| crystal | symmetry | system | theory | remark | result |
|---|---|---|---|---|---|
| monoclinic TaMo<sub>2</sub>S<sub>6</sub> | Cm | - | OFR2 | - | density of states N(E) averaged over approximately E<sub>F</sub> ± 0.4 eV 0.301 states/eV per atom |
| NbNi4Al5 | P4/mmm | neutral Nb vacancy, 40-atom cell | r²SCAN | - | average outward breathing displacement of the defect's nearest neighbours -0.051 Å; greatest distance moved by any host atom 0.081 Å |
| IrRh2Pt | P4/mmm | Au substituting for Rh, 1 in 16 | DFT-LDA | doubtful: it includes the strain energy of another functional's geometry | substitutional energy 0.95 eV |
| MgCd2Zn2S5 | Cm | (010) surface, 5.9 Å film | HSE | - | ionization potential (IP) 6.64 eV |
| orthorhombic Mo<sub>2</sub>NbVSe<sub>8</sub> | Pmm2 | - | HSE06+D3(BJ) | - | density of states N(E) averaged over approximately E<sub>F</sub> ± 0.4 eV 0.197 states/eV per atom; spin polarisation near the Fermi level -26.12 %; largest atomic spin magnetic moment 1.137 μB; alloy formation enthalpy from the Pmma parent compounds MoVSe<sub>4</sub> and MoNbSe<sub>4</sub> -11.21 meV atom⁻¹ |
| tetragonal Zr<sub>2</sub>RhNiCu<sub>2</sub>In<sub>2</sub> | P-4m2 | - | HSE | - | density of states N(E) averaged over approximately E<sub>F</sub> ± 0.4 eV 0.448 states/eV per atom |
| triclinic ordered AgBS<sub>0.5</sub>Se<sub>1.5</sub> | P1 | - | evGW0@PBEsol | - | median energy of optical excitations 5.827 eV |
| orthorhombic MgZnSn | Cmc2<sub>1</sub> | Ga<sub>Zn</sub>, substitution level 1/8 | r²SCAN | - | substitutional energy 0.28 eV |
| tetragonal Lu<sub>2</sub>MoO<sub>6</sub> | I-42m | - | r²SCAN | - | computed E<sub>gap</sub> 3.66 eV |
| BSe | R3m | sheet, 1 layer | MACE-MPA-0+D3(BJ) (machine-learned potential) | - | energy of cleavage 0.11 J m-2 |
| monoclinic Rb<sub>2</sub>OsO<sub>2</sub>F<sub>4</sub> | C2/m | - | PBE0 | - | computed maximum gap around the Fermi energy 4.003 eV; computed E<sub>gap</sub> (HOMO-LUMO) 4.003 eV |
| orthorhombic Ir<sub>2</sub>AuZn<sub>3</sub> | Cmmm | - | GGA-PBEsol | - | density of states N(E) averaged over approximately E<sub>F</sub> ± 0.4 eV 0.237 states/eV per atom |
| rhombohedral Ga<sub>3</sub>Al<sub>2</sub>N<sub>3</sub>P<sub>2</sub> | R3m | - | HSE | - | computed E<sub>gap</sub> 0.00 eV |
| γ-molybdenum monocarbide | P-6m2 | Au<sub>Mo</sub>, substitution level 1/18 | r²SCAN | - | lattice constant a 2.923 Å; cell parameter along the c axis 2.821 Å; average distance from the dopant site to its 6 nearest neighbors 2.342 Å; change in cell volume per atom 0.935 % |
| monoclinic Ag<sub>2</sub>AlTe<sub>3</sub> | Cc | - | PET-OMat-S (machine-learned potential) | - | bulk modulus B<sub>0</sub> 41 GPa |
| MoIr5Al4 | P4/mmm | - | BEEF-vdW | doubtful: it includes the strain energy of another functional's geometry | ΔH<sub>f</sub> -0.80 eV per atom |
| hexagonal Zr<sub>2</sub>V<sub>3</sub>Ru | P6<sub>3</sub>/mmc | (10-10) slab, film thickness 4.5 Å | SG4 | - | E<sub>vac</sub> − E<sub>F</sub> 3.36 eV |
| tetragonal ordered Cd<sub>0.2</sub>Hg<sub>0.4</sub>Zn<sub>0.4</sub>Te | I-4m2 | (100) slab, film thickness 4.5 Å | HISS | - | computed E<sub>g</sub> (direct) 2.529 eV |
| orthorhombic ordered Sn<sub>0.25</sub>Ge<sub>0.75</sub> | Cmcm | Vac<sub>Ge</sub><sup>0</sup> (next to 2 Ge and 2 Sn), Ge-rich limit, 32-atom supercell | r²SCAN | - | formation energy E<sub>f</sub> 2.02 eV |
| RuCo3 | P-6m2 | (11-20) surface, 6.4 Å film | HISS | - | density of states N(E) averaged over approximately E<sub>F</sub> ± 0.2 eV 0.230 states/eV per atom; spin polarisation near the Fermi level -11.22 %; largest atomic spin magnetic moment 2.220 μB |
| tetragonal Zr<sub>4</sub>Cu<sub>3</sub> | I4/mmm | - | DFT-LDA | doubtful: it includes the strain energy of another functional's geometry | ΔH<sub>f</sub> -0.13 eV per atom |
| cubic TaIrNi<sub>4</sub> | F-43m | - | HSE | - | highest Γ-point phonon frequency of the simulation cell 428.8 cm^-1; VRH Poisson's ratio 0.305; longitudinal sound speed in the polycrystalline material 5.566 km s⁻¹; S-wave velocity of the polycrystalline material 2.948 km s⁻¹; Debye temperature (elastic) 430.2 K |
| tetragonal LaRu<sub>2</sub>Ga<sub>2</sub>B | P4/mmm | Sn<sub>Ga</sub>, substitution level 1/8 | HSE | - | density of states N(E) averaged over approximately E<sub>F</sub> ± 0.4 eV 0.237 states/eV per atom |
| rhombohedral Pt<sub>2</sub>BiSe<sub>3</sub> | R-3m | Vac<sub>Pt</sub><sup>0</sup> (6-fold site), 48-atom supercell | GAM | - | density of states N(E) averaged over approximately E<sub>F</sub> ± 0.4 eV 0.386 states/eV per atom |